Computed values

When MnPt₆In (space group P4/mmm) is calculated with MS2, the energy of formation is -0.4 eV per atom. We ran r2SCAN on Sr₂CdAg₄Ga₃ (space group P-4m2) and found that its density is 6.831 g/cm³, its mean distance to the nearest neighbour is 2.804 Å, its lattice constant a is 4.486 Å, its lattice constant c is 11.22 Å and its mean distance from the Cd site to its 4 nearest neighbours is 2.768 Å. We ran HSE06 on CaIn₂Sb (space group P4/mmm) (remark: doubtful) and found that its mean Fermi velocity is 7.587 10⁵ m/s. We ran PBEsol on L12 ErPt₃ and found that its net moment is 0.8 μB per atom. When CaB₂Se₄ (space group I4/m) is calculated with HSE06, the volume is 22 Å³ per atom. When CdH2 (space group P42/mnm) is calculated with r2SCAN (remark: doubtful), the mean distance to the nearest neighbour is 1.977 Å. When MoSn2 (space group Fddd) is calculated with PBEsol, the volume is 20 Å³ per atom. We ran optB88-vdW on IrBiTe (space group Pmn2₁) and found that its volume is 26 Å³ per atom. We ran HSE06+BSE on KSeO₄ (space group P-1) (uniaxial [100] strain of +2.25%) and found that its binding energy of the lowest direct exciton is 3.538 eV and its energy of the lowest bright exciton is 4.266 eV. We ran HSE06 on Ru2CoSi (space group F-43m) and found that its volume is 13 Å³ per atom. When MnHfF₆ (space group R-3) is calculated with HSE06, the largest spin moment on one atom is 4.663 μB. When LiCa₂AgP₂ (space group P-6m2) is calculated with SevenNet-0 (machine-learned potential), the elastic constant C44 is 23.42 GPa, the Poisson's ratio (Hill average) is 0.319, the longitudinal speed of sound in a polycrystal is 5.126 km/s, the transverse speed of sound in a polycrystal is 2.643 km/s and the elastic Debye temperature is 323.0 K.